First-principles data

1. BaIr2Sn2 (I4/mmm): DFT (r2SCAN) σ_abs/V for a small spherical nanoparticle in water at λ = 400–700 nm 20 μm²/μm³, σ_abs/V for a small spherical nanoparticle in water at λ = 700–1350 nm 8.1 μm²/μm³
2. Ca2MgAu2Ga3 (Cm): DFT (r2SCAN) unscreened Drude ħω_p 4.33 eV, smallest eigenvalue of the unscreened plasma frequency tensor 3.73 eV, energy of the lowest plasmon mode 12.38 eV, −ε1/ε2 at 633 nm 0.11, solar absorptance αs (opaque) 39 %, fraction of daylight transmitted by a 10-nm-thick film 23 %
3. YRhIrSi2 (I-4m2): DFT (r2SCAN) volume per atom 16 A^3/atom
4. ZrNb2Te6 (C2/m): r2SCAN+rVV10 absolute local spin moment on Nb including SOC 0.38 μ_B